Calculated properties

Ca₂PI [R-3m] by r²SCAN+rVV10 => basal-plane hole effective mass 1.7 m_e, hole mass parallel to the c-axis 2.7 m_e
CeBr₈ [C2/c] by r²SCAN+rVV10 => m_h* (2° from c*) 1.5 m_e, hole effective mass along the b axis 9.6 m_e, effective mass of holes at 2° to the a-axis 10 m_e
Rb₂Sb₄S₇ [P-1] by r²SCAN+rVV10 => m_h* (9° from b) 2.3 m_e, hole mass 21° off the bc-plane normal 9.9 m_e, hole effective mass at 13° from [101] 10 m_e
Sn₂Zn₂NaCs₃ [Pm] by r2SCAN => hole mass 7° off the c-axis 1.3 m_e, hole effective mass along the b axis 1.6 m_e, hole mass 7° off the bc-plane normal 2.6 m_e
trirutile-type Li2MoF6 [P42/mnm] by r²SCAN+U => basal-plane hole effective mass 13 m_e, hole mass parallel to the c-axis 7.4 m_e
TbNdTl₂Se₄ [P2/m] by r²SCAN+rVV10 => effective mass of holes along c* 0.18 m_e, hole effective mass along the b axis 0.40 m_e, hole effective mass along a 0.40 m_e
C24H38N2O4 [P-1] by r²SCAN+rVV10 => effective mass of holes at 8° to the a-axis 5.2 m_e, hole mass 13° off the c-axis 38 m_e
InCdYCl₆ [P-31c] by r²SCAN+rVV10 => basal-plane hole effective mass 1.8 m_e, hole mass parallel to the c-axis 0.86 m_e
NpCsGe₂Br₈ [R-3] by r²SCAN+rVV10 => basal-plane hole effective mass 11 m_e
GeSbCl [P2/m] by r²SCAN+rVV10 => hole effective mass along the b axis 0.15 m_e, effective mass of holes at 6° to the a-axis 0.56 m_e, m_h* (6° from c*) 1.6 m_e
LaTlNa₂Br₆ [R3] by r²SCAN+rVV10 => basal-plane hole effective mass 3.0 m_e, hole mass parallel to the c-axis 14 m_e
CuNdOTe [P4/nmm] by r2SCAN => basal-plane hole effective mass 0.43 m_e, hole mass parallel to the c-axis 2.8 m_e
AgSiTeO6 [C2/c] by r2SCAN => hole effective mass at 2° from [10−1] 1.3 m_e, hole effective mass along the b axis 1.9 m_e, hole mass 24° off the bc-plane normal 15 m_e
C₂₂H₂₄CdCl₂N₈O₂S₂ [P-1] by r²SCAN+rVV10 => effective mass of holes at 2° to the a-axis 4.7 m_e, hole effective mass at 10° from [111] 35 m_e
C₁₀H₁₀Ag₃N₃O₁₂S₂ [Pc] by r²SCAN+rVV10 => hole effective mass along the b axis 3.8 m_e, hole effective mass at 16° from [101] 7.0 m_e, hole effective mass at 8° from [10−1] 24 m_e
C₈H₁₄N₂O₅ [Cc] by r²SCAN+rVV10 => hole effective mass at 17° from [101] 1.7 m_e, hole effective mass at 18° from [10−1] 3.5 m_e
MoAg₂O₄ [Cm] by r2SCAN => hole effective mass at 21° from [101] 1.8 m_e, hole effective mass along the b axis 6.1 m_e, hole effective mass along [10−1] 9.7 m_e
Rb₂SiSe₄ [C2/m] by r²SCAN+rVV10 => hole effective mass along the b axis 0.48 m_e, hole mass 8° off the c-axis 3.1 m_e, hole mass 8° off the bc-plane normal 16 m_e
KZnVCl6 [C2/c] by r²SCAN+U+rVV10 => hole effective mass along the b axis 7.5 m_e, hole effective mass along a 22 m_e
MoGaMgO₄ [Imma] by r²SCAN+U => hole mass parallel to the c-axis 3.5 m_e, hole effective mass along the b axis 5.1 m_e, hole effective mass along a 10 m_e
γ-MnP₄ by r2SCAN => hole effective mass along the b axis 0.94 m_e, effective mass of holes at 16° to the a-axis 1.3 m_e, m_h* (16° from c*) 5.0 m_e
NH₄NiPO₄·6H₂O [Pmn2₁] by r²SCAN+U+rVV10 => hole effective mass along a 2.7 m_e, hole effective mass along the b axis 6.5 m_e, hole mass parallel to the c-axis 8.8 m_e
MoW₂Se₆ [P3m1] by r²SCAN+rVV10 => basal-plane hole effective mass 0.89 m_e, hole mass parallel to the c-axis 3.8 m_e
CoCaB₁₄ [Imma] by r2SCAN => hole effective mass along the b axis 2.1 m_e, hole effective mass along a 2.4 m_e, hole mass parallel to the c-axis 3.0 m_e
Ni2PdO4 [Cmmm] by r²SCAN+U => hole mass parallel to the c-axis 0.80 m_e, hole effective mass along a 1.1 m_e, hole effective mass along the b axis 2.5 m_e
Ag₁₀Si₃S₁₁ [P-1] by r2SCAN => effective mass of holes at 16° to the a-axis 0.85 m_e, hole effective mass at 2° from [10−1] 2.1 m_e, hole mass 3° off the (010) normal 13 m_e
CoYRbCl₆ [C2] by r²SCAN+U+rVV10 => hole effective mass along the b axis 6.3 m_e, effective mass of holes at 4° to the a-axis 8.3 m_e, m_h* (4° from c*) 24 m_e
ordered Rb₀.₅K₀.₅N₃ [I422] by r2SCAN => basal-plane hole effective mass 1.6 m_e, hole mass parallel to the c-axis 16 m_e
PtSr₂TeO₆ [C2/m] by r2SCAN => hole effective mass along the b axis 1.5 m_e, hole mass parallel to the c-axis 3.7 m_e
V₃Tl₂KF₁₂ [R-3m] by r²SCAN+U => basal-plane hole effective mass 4.2 m_e
NpSe₂Br₂ [C2/m] by r²SCAN+rVV10 => hole effective mass at 3° from [101] 3.5 m_e, hole effective mass along the b axis 9.7 m_e, hole effective mass at 4° from [10−1] 10 m_e
SrCrP₂O₈ [P-1] by r²SCAN+U => effective mass of holes at 2° to the a-axis 2.0 m_e, hole mass 12° off the c-axis 6.0 m_e